DFT results

gaseous Hf(NHMe)(NMe2)3⁺, doublet, cation of: tris(dimethylamido)(methylamido)hafnium by ωB97X-D3(BJ) → shortest Hf-N distance (center to ligand) 2.002 Å, longest Hf-N distance (center to ligand) 2.251 Å, smallest N-Hf-N angle 100 degrees, largest N-Hf-N angle 115 degrees